Ti3Nb3C2 (space group Pmm2) by HSE06 (remark: doubtful: it includes the strain energy of another functional's geometry) => energy of mixing ΔE$_{mix}$ (reference states: Nb$_{3}$C and Ti$_{3}$C, both in space group Pmmn) 20.18 meV atom⁻¹